SOGGA11 run on Bi4As2Se3S in Cm finished: ΔH_f = -0.1 eV per atom